ordered Mg₀.₅Hg₀.₂₅Zn₀.₂₅Se (I4̄2m), Zn vacancy defect, at the defect's most favorable μ limit
functional: r2SCAN+rVV10 with HSE06 band edges
remark: further charges may be stable
midgap formation energy: 1.84 eV

ordered TiRhSb₀.₅As₀.₅ (Pm), Ti vacancy defect, Wyckoff position 1b at (0.63, 0.5, 0.88)
functional: r2SCAN with HSE06 band edges
remark: further charges may be stable
(2-/1-) thermodynamic transition level above the valence band edge: 0.48 eV
(2-/1-) thermodynamic transition level below the conduction band edge: 1.01 eV
(3-/2-) thermodynamic transition level above the valence band edge: 0.55 eV
(3-/2-) thermodynamic transition level below the conduction band edge: 0.95 eV
(4-/3-) thermodynamic transition level above the valence band edge: 0.62 eV
(4-/3-) thermodynamic transition level below the conduction band edge: 0.88 eV

AlS₃Y (Pnma), (100)-oriented surface, top layer 2 S, then Y
functional: r²SCAN
isotropic part of the surface stress tensor (positive for tension): 0.8 N/m

K3Cd2SbO6 (C2/m), N on O's site, site 4i at 0.27 0 0.69, in the growth that favours it most
functional: r2SCAN with HSE06 band edges
charge-state +1 formation energy (E_F at the VB maximum): 2.14 eV
charge-state 0 formation energy (E_F at the VB maximum): 3.30 eV
charge-state -1 formation energy (E_F at the VB maximum): 5.41 eV

O₁₂SeY₆ (R3̄), Y-site Ca
functional: r2SCAN with HSE06 band edges
zero-phonon transition energy for electron capture by the q = 0 defect: 2.68 eV
reorganisation energy λ for electron capture by a centre of charge 0: 1.15 eV
mean phonon energy E_ph for capture of an electron by the 0 charge state: 51 meV
Huang–Rhys factor S (lower bound, electron capture, q = 0): 22.5
classical CC-diagram barrier to nonradiative electron trapping by a defect of charge 0: 0.51 eV
free-to-bound emission peak (radiative electron capture, initial q = 0): 1.53 eV

gallium phosphide, S–vacancy pair moving on the P sublattice, charge state +2
functional: r²SCAN
remark: The guest and the vacancy have formal charges of one sign, so they may repel, and be kept together only by the definition
three-dimensional migration energy: 2.59 eV
highest transition-state energy among solute hops: 2.10 eV

Ba₃Bi₄O₁₂ (Im3̄m), (110)-oriented surface, top layer half a layer of O, then BaBi₂O₂
functional: r²SCAN
work function: 6.64 eV

epsilon-diiron nitride, dilute limit of Co doping
functional: r²SCAN
remark: it replaces Fe; with a chemical potential of -0.04 eV for the replaced atom
impurity solution energy relative to its pure element: 0.16 eV

NpH₃CPO₅ (P1̄)
functional: r2SCAN+rVV10
exfoliation energy normalised by in-plane area: 9.1 meV/Å^2
energy per atom required to isolate a layer from the bulk: 20 meV per atom
single-layer ionization energy (IE): 6.75 eV

GeMnTi (P6̄2m), neutral Mn vacancy defect, Mn-rich regime
functional: r²SCAN
energy of formation with atoms fixed at their unrelaxed positions: 1.80 eV
net magnetic moment change Δμ: -4.6 μ_B

Sr4Se3S (R-3m), N on S's site
functional: r2SCAN+rVV10 with HSE06 band edges
(1-/0) thermodynamic transition level above the valence band edge: 1.45 eV
(1-/0) thermodynamic transition level below the conduction band edge: 1.64 eV

Ba3Mg7In4 (C2/m), (001) surface, ending in Mg over Mg and BaIn
functional: r²SCAN
work function: 2.98 eV

Ti3MnFe2 (P4/mmm), (001) surface, ending in Ti over Fe, Ti and Fe
functional: r²SCAN
work function: 3.67 eV

CuLaSe₂ (P2₁/c), H at an interstitial site, at the defect's most favorable μ limit
functional: r2SCAN with HSE06 band edges
charge-state +1 formation energy (E_F at the VB maximum): 1.05 eV
charge-state 0 formation energy (E_F at the VB maximum): 1.66 eV
charge-state -1 formation energy (E_F at the VB maximum): 2.40 eV

ordered ZnTe₀.₂₅Se₀.₇₅ (P4̄3m), (100)-oriented surface, top layer half a layer of Zn, then 2 Se and, on the other side, top layer half a layer of Zn, then TeSe
functional: r2SCAN+rVV10
average surface energy: 0.65 J m⁻²
mean tensile surface stress τ (in-plane average): 0.0 N/m

AlNbO₆Ti (P4₂nm), (110)-oriented surface, top layer 3 O, then Al₂Ti₂Nb₂O₆
functional: r²SCAN
unoccupied surface-state position below the conduction band edge: 0.16 eV
isotropic part of the surface stress tensor (positive for tension): 1.0 N/m

ditungsten nitride (P6₃/mmc), dilute limit of Co doping
functional: r²SCAN
remark: it replaces W; with a chemical potential of 0.0 eV for the replaced atom
impurity solution energy relative to its pure element: 0.46 eV

BiCuLa₂S₅ (Pnma), (101)-oriented surface, top layer LaS, then Bi
functional: r²SCAN
calculated band gap energy at the crystal face: 1.25 eV

orthorhombic potassium niobate, (100)-oriented surface, top layer half a layer of KO, then NbO₂
functional: r²SCAN
vertical relaxation of surface potassium (negative towards the centre of the slab): 0.17 angstrom
vertical relaxation of surface oxygen (negative towards the centre of the slab): 0.09 angstrom

2H-tungsten disulfide, pair made of S-site O and S-site C
functional: HSE
remark: C_S–O_S(0) has its parts in two layers; shallow levels aren't counted
most positive stable charge state: 0 e

double perovskite Ba₂CaO₆Te, H at an interstitial site, at the defect's most favorable μ limit
functional: r2SCAN with HSE06 band edges
midgap formation energy: 1.33 eV

HfZrO4 (Pc), F on O's site next to a vacancy of Hf, an ordered alloy
functional: PBE0
remark: the host may rearrange around F_O–v_Hf(0); F_O–v_Hf can rearrange into a lower defect
(3-/0) thermodynamic transition level above the valence band edge: 2.09 eV

zircon-type scandium vanadate, O-site F
functional: r2SCAN with HSE06 band edges
remark: further charges may be stable
unpaired-electron count n_unp at a net charge of +1: 0.00
unpaired-electron count n_unp at a net charge of 0: 1

O₈P₂SrZr (P1̄), Zr-on-Sr antisite defect
functional: r2SCAN with HSE06 band edges
remark: further charges may be stable
ZPL energy for hole capture by the +1 charge state: 4.19 eV
E_rel (h⁺ capture at q = +1): 1.22 eV
average phonon energy ⟨ħω⟩ for hole trapping at a defect of charge +1: 78 meV
S (Huang–Rhys, lower bound) for h⁺ capture at q = +1: 15.7
classical activation barrier to radiationless hole capture at a centre of charge +1: 1.80 eV
emission peak energy for radiative hole capture in charge state +1: 2.97 eV

Ba3Cu2Ag4 (C2/m), (001) surface, ending in Ag over Ba
functional: r²SCAN
isotropic part of the surface stress tensor (positive for tension): 0.3 N/m

silicon carbide (F4̄3m), interstitial As (Asᵢ) diffusion, 3C, charge state +1, unpaired electrons: 2
functional: r²SCAN
remark: If the spin changes on the way, to 0 unpaired electrons, the barrier in r2SCAN could be as low as 3.18 eV; If the spin changes on the way, to 0 unpaired electrons, the barrier in HSE06 could be as low as 3.10 eV
three-dimensional migration energy: 3.36 eV

AsBaFMn (P4/nmm), (101)-oriented surface, top layer As, then MnF
functional: r²SCAN
vertical relaxation of surface arsenic (negative towards the centre of the slab): -0.11 angstrom

AlGeSe₃ (P3̄1m)
functional: r2SCAN+rVV10
exfoliation energy normalised by in-plane area: 15.9 meV/Å^2
energy per atom required to isolate a layer from the bulk: 56 meV per atom
exfoliation energy from a more stable stacking: 17.7 meV/Å^2
single-layer ionization energy (IE): 6.17 eV

Li2MoBr6 (R-3)
functional: r2SCAN+U+rVV10
exfoliation energy normalised by in-plane area: 13.3 meV/Å^2
energy per atom required to isolate a layer from the bulk: 56 meV per atom
single-layer ionization energy (IE): 7.27 eV
E_vac − E_CBM (monolayer): 6.40 eV

FeNi₂O₄ (Fd3̄m)
functional: r2SCAN+U
first-neighbor distance r(Fe–O): 1.90 angstrom
first-neighbor distance r(Ni–O): 2.00 angstrom

HfO2 (Pca21), Ta on Hf's site next to Zr on Hf's site
functional: r²SCAN
remark: some electrons of Ta_Hf–Zr_Hf(-4) may be the host's own
(4-/3-) thermodynamic transition level above the valence band edge: 4.63 eV

La3Pd4 (R-3), (10-11) surface, ending in half a plane of Pd over Pd and La
functional: r²SCAN
vertical relaxation of surface palladium (negative towards the centre of the slab): -1.23 angstrom